Calculated properties

BiIn5(10-10) surface (space group No. 155) (9.9 Å film) was studied in LDA (remark: doubtful: the cells may differ in a second way, such as a distortion that only some of them made, so their differences needn't come from the stated change), where its work function equals 4.08 eV.
N2TiW(11-20) surface (space group No. 156) (6.1 Å film) was studied in HSE06, where its work function equals 3.73 eV.
Within PBEsol, a (110) thin film of IrNb2Pd (about 8 Å thick) is found to have a work function of 4.28 eV.
A (001) thin film of InO4Ru (about 8 Å thick (on the ordered crystal's own axes), with S for the outermost O) was studied in HSE06 (remark: doubtful), where its work function equals 6.20 eV.
AlInLa(11-20) surface (space group No. 187) (11.9 Å film) was studied in HSE06, where its work function equals 3.93 eV.
Within LDA, Ir2Nb(001) surface (space group No. 141) (12.0 Å film) is found to have a work function of 5.16 eV.
Within LDA, Ag3Mg4Sn(11-20) surface (space group No. 166) (11.8 Å film) is found to have a work function of 3.87 eV.
Within HSE06, the (100) surface of Y3Ni2Si2 (space group Immm) (8.0 Å film) is found to have a work function of 3.40 eV.
lutetium dodecaboride(001) surface (space group No. 225) (7.4 Å film) was studied in rev-vdW-DF2, where its work function equals 5.44 eV. Experiment gives LuB12 (phase not stated) a work function of 4.3 eV (compact sample, effective value at 1900 K, thermionic emission).
AsP5Y6(010) surface (space group No. 12) (6.0 Å film) was studied in r²SCAN+SOC, where its work function equals 3.80 eV.
AlGa2LaPt(100) surface (space group No. 44) (12.8 Å film) was studied in r²SCAN+SOC, where its work function equals 4.02 eV.
Within r2SCAN, the (10-11) surface of Ta6Al7 (space group R-3m) (4.4 Å film) is found to have a work function of 4.15 eV.
The (100) surface of Zr6MoRh (space group I4/mmm) (11.6 Å film) was studied in r2SCAN, where its work function equals 3.97 eV.
A (110) thin film of Rh8W (about 11 Å thick ({100} on the underlying cubic axes), with Co for the outermost Rh) was studied in HSE06 (remark: doubtful: the result may owe much to the strain of another method's geometry), where its work function equals 3.69 eV.
Within HISS, AlRh2Sc3(110) surface (space group No. 123) (9.1 Å film) is found to have a work function of 3.99 eV.
Within r²SCAN+SOC, the (100) surface of TaPd2Cu (space group I4/mmm) (7.7 Å film) is found to have a work function of 4.84 eV.